formula, space group, system, functional, remark, result
Mg2Ga2S2Se3, -, "Cl substituting for S in a sheet, 25% Cl", r2SCAN, -, geometric thickness (center to center of the outermost atoms) 12.82 angstrom; average distance from the dopant atom to the nearest neighboring atom 2.565 angstrom; areal strain based on area per atom 0.966 %
Pt₂IrY₃Mg₃, "P31m, trigonal", "neutral Mg-on-Y antisite defect, 27-atom cell, from the pure elements", MACE-MPA-0 (machine-learned potential), -, formation enthalpy 0.86 eV
Ga₂Mg₅Ba(100) surface, "Immm, orthorhombic", 11.2 Å film, r2SCAN+SOC, -, surface energy per unit area 0.84 J/m^2
Y₂La₃, -, "slab model of the (101̄1) surface, about 9 Å thick ({733} on the underlying cubic axes), with Lu for the outermost Y", r2SCAN, -, density of states N(E) averaged over approximately EF ± 0.2 eV 1.493 states/eV per atom
LiNbO3-type SnZnO₃, "R3c, rhombohedral", "Bi at the Zn position, 1 in 8", PBEsol, -, ΔE_sub 2.35 eV
Al₃B₅P₅As₃, "P3m1, trigonal", "Hg at the Al position (site 2 of 3), 1 in 9", PBEsol, -, density of states N(E) averaged over approximately EF ± 0.4 eV 0.095 states/eV per atom
VNi, P4/mmm, -, MS-B86bl, -, density of states N(E) averaged over approximately EF ± 0.2 eV 0.856 states/eV per atom; mean Fermi velocity ⟨vF⟩ 3.780 10⁵ m/s
SnIn₅Ag₂(010) surface, "Cm, monoclinic", 4.8 Å film, r2SCAN, doubtful: it includes the strain energy of another functional's geometry, surface energy per unit area 0.46 J/m^2
AuPdV, "C2/c, monoclinic", -, HISS, -, density of states N(E) averaged over approximately EF ± 0.4 eV 0.467 states/eV per atom
Mo₄TaCN₄, "P3m1, trigonal", "neutral Mo monovacancy (site 4 of 4), 40-atom cell", WC, -, density of states N(E) averaged over approximately EF ± 0.4 eV 0.436 states/eV per atom
Ir₂SrSi₂(100) surface, "P4/nmm, tetragonal", 4.1 Å film, r2SCAN, -, vacuum work function 3.52 eV
Ni₂CoIr₃La₁₈, "P1̄, triclinic", -, PBEsol, -, volume 32.6 Å³/atom